{"formula": "InGaAs2", "sg": "Cm", "xc": "DFT (LDA)", "energy of mixing from InAs and GaAs in the P63mc structure [meV/atom]": 8.430}